Simulation summary

GGA-PBEsol gives CoNiW$_2$ (space group Pmm2) an aggregate shear-wave velocity V$_S$ of 2.523 km s⁻¹ and an elastic Debye temperature θ$_D$ of 361.1 K.

TASK predicts that CuGeP$_2$ (space group I-42d) (+2% biaxial strain parallel to (001)) has an average DOS within approximately ±0.2 eV of the Fermi level of 0.486 states/eV per atom.

HISS predicts that As$_2$Ca$_2$O$_7$ (space group C2/m) (at the lattice parameters of Ca$_2$Ta$_2$O$_7$) has a calculated band gap of 6.04 eV.

GGA-PBEsol predicts that As$_2$BaGa$_2$ (space group R-3m) (remark: without LO-TO splitting) has a highest-frequency Γ mode without LO–TO splitting of 262 cm-1.

HSEsol gives RhV$_8$ (space group I4/mmm) (+2.4% [001] uniaxial strain) an average DOS within approximately ±0.2 eV of the Fermi level of 0.727 states/eV per atom, a strain energy per atom of 6.273 meV/atom and a longitudinal stress in uniaxial tension (+) or compression (−) of 6.872 GPa.

PET-OMat-S (machine-learned potential) gives CdZn7S5Se3 (space group P3m1) a polycrystalline shear modulus in the Voigt-Reuss-Hill approximation of 28.32 GPa, a Young's modulus (Voigt–Reuss–Hill average) of 73.55 GPa, an elastic stiffness constant C$_{11}$ of 100.0 GPa, an elastic stiffness constant C$_{12}$ of 44.62 GPa, an elastic stiffness constant C$_{13}$ of 35.32 GPa and an elastic stiffness constant C$_{33}$ of 117.9 GPa.

DFT-LDA predicts that AuCuK$_2$Se$_2$ (space group C2/m) (remark: doubtful) has a low-frequency dielectric constant of 9.3.

GGA-PBEsol predicts that CdMg$_2$O$_8$Sn$_2$Zn (space group Imm2) has a formation energy per atom of -1.92 eV/atom.